1. KNaLiBr3 in P21/m: r2SCAN+rVV10 VB1–VB2 splitting 0.00 eV
2. RbAgHfSeS2 in P21/m: r2SCAN+rVV10 VB1–VB2 splitting 0.32 eV
3. C6H12O6 in P21: r2SCAN+rVV10 VB1–VB2 splitting 0.00 eV
4. C16H14CdN6 in P21/c: r2SCAN+rVV10 VB1–VB2 splitting 0.00 eV
5. C24H36N10Ni in P-1: r2SCAN+rVV10 VB1–VB2 splitting 0.01 eV
6. Cs2HgSiTe4 in I-42m: r2SCAN+rVV10 VB1–VB2 splitting 0.00 eV
7. AcBiV2O8 in I-4m2: r2SCAN meta-GGA VB1–VB2 splitting 0.00 eV
8. NaP4N7 in C2/c: r2SCAN meta-GGA VB1–VB2 splitting 0.15 eV
9. LiZr2N3 in Immm: r2SCAN meta-GGA VB1–VB2 splitting 0.05 eV
10. RbYTe4 in P4/nbm: r2SCAN+rVV10 VB1–VB2 splitting 0.73 eV
11. C13H10Cl2N2O in C2/c: r2SCAN+rVV10 VB1–VB2 splitting 0.00 eV
12. HgICl2 in P-1: r2SCAN+rVV10 VB1–VB2 splitting 1.28 eV
13. C15H11ClN4 in P-1: r2SCAN+rVV10 VB1–VB2 splitting 0.13 eV
14. C22H24N2O18 in P-1: r2SCAN+rVV10 VB1–VB2 splitting 0.01 eV
15. Ho2Au5F21 in P-1: r2SCAN meta-GGA VB1–VB2 splitting 0.00 eV
16. LaZn2PN4 in I-42m: r2SCAN meta-GGA VB1–VB2 splitting 0.93 eV
17. LiAl2PN4 in I-42m: r2SCAN meta-GGA VB1–VB2 splitting 0.66 eV
18. Pr3CBr5 in P-1: r2SCAN+rVV10 VB1–VB2 splitting 1.26 eV
19. KC2O2N5 in P-1: r2SCAN meta-GGA VB1–VB2 splitting 0.06 eV
20. CsGeICl2 in Cm: r2SCAN+rVV10 VB1–VB2 splitting 1.93 eV
21. SrAgBiSe3 in P21/m: r2SCAN+rVV10 VB1–VB2 splitting 0.25 eV
22. KSmF4 in Pnma: r2SCAN meta-GGA VB1–VB2 splitting 0.00 eV
23. K3LaY2Te6 in C2/m: r2SCAN+rVV10 VB1–VB2 splitting 0.00 eV
24. WSe2 (tungsten(IV) selenide) in P63mc: r2SCAN+rVV10 VB1–VB2 splitting 0.00 eV